DFT results

The (110) surface of Mg₃ZnO₄ (P4/mmm) (10.6 Å film) was studied in GGA-PBEsol, where its surface energy equals 0.9 J/m2.

Bromine at the selenium position (site 4 of 5) in Cd₆SSe₅ (Cm) (1 in 15) was studied in GGA-PBEsol, where its computed widest gap near the Fermi level equals 0.450 eV and its computed gap between filled and empty levels equals 0.000 eV.